DFT results

Crystal  Symmetry  Case  Method  Mean density of states in a window of roughly ±0.4 eV centred on EF [states/eV per atom]
Pt5InBi  P4/mmm, No. 123  -  optB88-vdW  0.407
Ti5Ru6Al  Immm  neutral C interstitial, 24-atom cell  DFT-r2SCAN  0.341
Pb2TiNbO6  P4/mmm, No. 123  Ti-site Hf, 1-in-4 replacement  TM  0.300
LaNiGe3  I4mm  Si substituting for Ge (5-fold site), 1 in 15  optB86b-vdW  0.285